Simulation summary

[r2SCAN] O atom taking the place of an N dangling-bond atom backed by two Si and one Al, near the interface of Si3N4 deposited on polar-face Al0.25Ga0.75N, 1.1 Å inside a-Si3N4, from interface 1, the metal face (0001) of Al0.25Ga0.75N against Si3N4 (remark: one site in one model; not checked against measurements): passivation energy with atoms taken from or released to O2 and N2 molecules, EF at mid-gap of Al0.25Ga0.75N (negative exothermic) = -3.29 eV